First-principles data

When Zn substituting for Si (Zn_Si) in Si2CN4 (space group Aea2, orthorhombic) is calculated with DD-RSH-CAM (remark: this charge state isn't settled), the closest zinc–nitrogen distance, charge state 0 is 1.91 Å, the Δr(Zn) from the lattice site, q = 0 is 0.21 Å, the closest zinc–nitrogen distance, charge state -1 is 1.93 Å, the Δr(Zn) from the lattice site, q = -1 is 0.08 Å, the closest zinc–nitrogen distance, charge state -2 is 1.94 Å and the Δr(Zn) from the lattice site, q = -2 is 0.18 Å.